## Cu2Ru3O8 (space group C2/m), (100) surface, 4.7 Å film
MACE-MPA-0 (machine-learned potential) results
surface formation energy: 0.38 J m-2

## TiCr3Te8 (space group R-3m)
TM results
remark: doubtful: it includes the strain energy of another functional's geometry
formation energy from the elements: -0.35 eV per atom

## NiAlGe (space group F-43m), (110) surface, 5.9 Å film
hybrid DFT (HSE06) results
electronic density of states near the Fermi level (within about 0.2 eV): 0.297 states/eV per atom

## ordered V3Sn0.5Ge0.5 (space group No. 200), Si_Ge defect, sublattice concentration 1/4
hybrid DFT (HSE06) results
energy of substitution: -0.42 eV

## Hf2Ti2Se7Te (space group No. 6)
r2SCAN+D3(BJ) results
mean interlayer distance: 6.241 angstrom

## In5AlP4As2 (space group No. 115)
DD-RSH-CAM results
calculated maximum gap around the Fermi energy: 1.222 eV
calculated energy gap between occupied and unoccupied states: 1.222 eV

## Ge3Si (space group P21/m), (110) surface, 10.1 Å film, hydrogen-capped
hybrid DFT (HSE06) results
calculated E_gap: 1.80 eV

## silicon(IV) oxide (SiO2) (space group No. 19), Pt_Si defect (site 1 of 2), 12.5% Pt doping
DD-PBE0 results
calculated energy gap between occupied and unoccupied states: 4.912 eV
total spin moment per cell: 2 Bohr magnetons
largest local spin magnetic moment μ_spin: 0.949 Bohr magnetons

## In5P2As2Sb (space group No. 8), (010)-oriented surface, film 8.6 angstroms in thickness
DFT-PBEsol results
surface formation energy: 0.54 J m-2

## Mn2Ge (space group P63/mmc), (10-10) surface, 3.6 Å film
hybrid DFT (HSE06) results
calculated E_gap: 0.00 eV

## L12 TaRh3 (space group Pm-3m), Cd substituting for Ta, 1 in 8
DFT-PBEsol results
electronic density of states near the Fermi level (within about 0.4 eV): 0.703 states/eV per atom

## Ti6CSb (space group No. 148), Pb_Sb defect, sublattice concentration 1/4
DFT-PBEsol results
electronic density of states near the Fermi level (within about 0.4 eV): 0.881 states/eV per atom

## Zr4InSiC2 (space group P-6m2), (11-20) surface, 8.3 Å film
r2SCAN+D3(BJ) results
electronic density of states near the Fermi level (within about 0.2 eV): 0.609 states/eV per atom

## Ba4Mg3Ag (space group P4/mmm), (110) surface, 8.9 Å film
DFT (r2SCAN) results
mean NN distance: 3.584 angstrom
separation of the film's two opposite outermost atomic planes: 6.251 angstrom
min. internuclear distance: 3.364 angstrom

## CaPdPtGe2 (space group No. 119), (100)-oriented surface, film 8.6 angstroms in thickness
hybrid DFT (HSE06) results
electron work function: 3.94 eV

## CeCoGeH (space group No. 129), (101)-oriented surface, film 10.4 angstroms in thickness
DFT-PBEsol results
electronic density of states near the Fermi level (within about 0.2 eV): 1.623 states/eV per atom

## Zn3TeSe2 (space group No. 24)
PBEsol+D3 results
cell volume per atom: 21.7 Å3/atom

## SnSbAs2 (space group No. 160), Pb_Sb defect, sublattice concentration 1/7
optB86b-vdW results
remark: doubtful: it includes the strain energy of another functional's geometry
energy of substitution: -0.03 eV

## Ge6C (space group No. 160), V_Ge^× defect (site 8 of 12), supercell of 42 atoms
TM results
electronic density of states near the Fermi level (within about 0.4 eV): 0.187 states/eV per atom

## Sc3MnNi2 (space group No. 123), (110)-oriented surface, film 4.4 angstroms in thickness
hybrid DFT (HSE06) results
net magnetic moment μ: 0.53 Bohr magnetons per atom

## RbCdSbBr3Cl3 (space group No. 1)
optPBE-vdW results
remark: doubtful: it relaxed to a cell whose proportions differ from the given one's by over 8%
formation energy from the elements: -1.32 eV per atom

## In2PAs (space group Pca21)
DFT-PBEsol results
remark: without LO-TO splitting
highest phonon wavenumber at q = 0 (without LO–TO splitting): 320 cm-1

## Cr5NiS8 (space group No. 2), (100)-oriented surface, film 10.1 angstroms in thickness
DFT (r2SCAN) results
remark: not the ground state
electronic density of states near the Fermi level (within about 0.2 eV): 0.292 states/eV per atom
spin polarisation in the vicinity of the Fermi level: -13.21 %
largest local spin magnetic moment μ_spin: 3.163 Bohr magnetons

## AgHg2GaS4 (space group No. 121)
DFT-PBEsol results
formation energy from the elements: -0.35 eV per atom

## Ba3Mg2As4 (space group No. 12), (010)-oriented surface, film 9.1 angstroms in thickness
HSEsol results
calculated E_gap: 0.50 eV

## Fe2Pd5 (space group No. 15)
DFT-PBEsol results
compression modulus: 191 GPa

## Ta3Ge2 (space group P4/mbm), (100) surface, 3.4 Å film
HSE03 results
remark: doubtful: it includes the strain energy of another functional's geometry
surface formation energy: 2.49 J m-2

## ilmenite-type zinc metatitanate (space group No. 148), Ni_Zn defect, sublattice concentration 1/8
HSE12s results
calculated maximum gap around the Fermi energy: 5.162 eV
calculated energy gap between occupied and unoccupied states: 5.162 eV
total spin moment per cell: 2 Bohr magnetons
largest local spin magnetic moment μ_spin: 1.804 Bohr magnetons
lab value: undoped ZnTiO3 (R-3): band gap = 3.06 eV

## Pd3Al (space group No. 140)
EAM (force field) results
remark: doubtful
compression modulus: 153 GPa

## CoPt5, (110) film, about 8 Å thick ({100} on the underlying cubic axes)
DFT-PBEsol results
net magnetic moment μ: 0.49 Bohr magnetons per atom

## Ti3In (space group No. 221), In_Ti^× defect, supercell of 32 atoms
DFT (r2SCAN) results
electronic density of states near the Fermi level (within about 0.4 eV): 1.226 states/eV per atom

## Cd4HgSeTe4 (space group Cm), (010) surface, 9.1 Å film
hybrid DFT (HSE06) results
VBM depth below vacuum: 5.74 eV